First-principles data

According to LDA, Ir$_{2}$TeSeF$_{2}$ (P3m1) (1/1 superlattice) (remark: doubtful: it includes the strain energy of another functional's geometry) has a ΔE$_{f}$ of -0.64 eV/atom.